DFT results

Within r2SCAN meta-GGA, cubic InRhSc4 (F-43m) is found to have a first-neighbor distance r(Sc–Rh) of 2.64 Å and a first-neighbor distance r(Sc–In) of 3.00 Å.

monoclinic F7Na2Nb (C2/c) was studied in r2SCAN meta-GGA, where its first-neighbor distance r(Nb–F) equals 1.94 Å and its first-neighbor distance r(Na–F) equals 2.28 Å.

Within r²SCAN+U, orthorhombic Ag2CaF6Ni (Pmmn) is found to have a first-neighbor distance r(Ni–F) of 1.98 Å, a first-neighbor distance r(Ca–F) of 2.21 Å and a first-neighbor distance r(Ag–F) of 2.42 Å.

trigonal Ca10O24P6S (P-3) was studied in r2SCAN meta-GGA, where its first-neighbor distance r(P–O) equals 1.54 Å, its first-neighbor distance r(Ca–O) equals 2.32 Å and its first-neighbor distance r(Ca–S) equals 2.91 Å.

C10H15NO2S (P21) was studied in r²SCAN+rVV10, where its first-neighbor distance r(C–H) equals 1.09 Å, its first-neighbor distance r(C–N) equals 1.28 Å, its first-neighbor distance r(O–S) equals 1.44 Å and its closest C–C contact distance equals 1.49 Å.

Cr2Ni9Ga (P4/mmm) was studied in r2SCAN meta-GGA, where its first-neighbor distance r(Cr–Ni) equals 2.49 Å, its first-neighbor distance r(Ni–Ga) equals 2.49 Å and its closest Ni–Ni contact distance equals 2.49 Å.

Within r2SCAN meta-GGA, rhombohedral Co2NbNi (R-3m) is found to have a closest Co–Co contact distance of 2.43 Å, a first-neighbor distance r(Co–Ni) of 2.52 Å, a first-neighbor distance r(Nb–Co) of 2.52 Å and a first-neighbor distance r(Nb–Ni) of 2.57 Å.

Y5Pd2Ga4 (Pbam) was studied in r2SCAN meta-GGA, where its first-neighbor distance r(Pd–Ga) equals 2.70 Å, its first-neighbor distance r(Y–Pd) equals 2.82 Å and its first-neighbor distance r(Y–Ga) equals 3.09 Å.

Within r2SCAN meta-GGA, monoclinic Na2O6Pd2Zn (C2/m) is found to have a first-neighbor distance r(Pd–O) of 2.01 Å, a first-neighbor distance r(Zn–O) of 2.05 Å and a first-neighbor distance r(Na–O) of 2.37 Å.

tetragonal CrFe3Ta4 (P4/mmm) was studied in r2SCAN meta-GGA, where its first-neighbor distance r(Ta–Cr) equals 2.65 Å and its first-neighbor distance r(Ta–Fe) equals 2.65 Å.

Within r2SCAN meta-GGA, monoclinic Ni7V5 (C2/m) is found to have a closest V–V contact distance of 2.45 Å and a first-neighbor distance r(V–Ni) of 2.46 Å.

Within r2SCAN meta-GGA, MgRh2P2 (I4/mmm) is found to have a closest P–P contact distance of 2.13 Å, a first-neighbor distance r(Rh–P) of 2.35 Å and a first-neighbor distance r(Mg–P) of 3.03 Å.